Simulation summary

[r2SCAN] In₆YLa (#187), neutral vacancy on the In sublattice (site 1 of 2), 24-atom simulation cell: density of states within about 0.4 eV of the Fermi level = 0.441 states/eV per atom
[rVV10] UPTe (#139): density of states within about 0.2 eV of the Fermi level = 1.625 states/eV per atom, spin polarisation near the Fermi level = 70.77 %, largest spin moment on one atom = 1.410 μB; vs experiment: ordered moment 1.4 μB (UGeTe type, for U)
[HSE12] B2 AlIr (#221), W atom occupying an Ir lattice site, on 1 of 16 sublattice sites (remark: doubtful: a missing or small moment may come from starting with too little spin, or none): density of states within about 0.4 eV of the Fermi level = 0.137 states/eV per atom
[LDA] Sn₂Ni₃Sb (110) (#63), thickness t = 11.8 Å: calculated band gap = 0.00 eV
[PBEsol] NiCo₂Fe (#156), Cr atom occupying a Fe lattice site (next to 9 Fe and 3 Ni), 11.1% Cr-doped: density of states within about 0.4 eV of the Fermi level = 1.140 states/eV per atom, spin polarisation near the Fermi level = -32.05 %, net spin moment of the cell = 42.16 μB, largest spin moment on one atom = 2.245 μB
[r2SCAN] Na4Ag2PSb (Amm2), S substituting for Sb, 1 in 4: substitution energy = -0.33 eV
[MACE-MPA-0 (machine-learned potential)] Ta3W13 (Amm2), Nb substituting for Ta (next to 2 Ta and 6 W), 1 in 6: substitution energy = 0.11 eV
[vdW-DF-cx] 12H-CdI₂ (#164), 2D sheet, 3 ML: ionization energy = 6.41 eV